DFT results

| compound | symmetry | system | functional | surface energy [J/m²] |
|---|---|---|---|---|
| Pb₅S₄Te | C2/m | (100) face, slab thickness = 12.4 Å | PBE | 0.3 |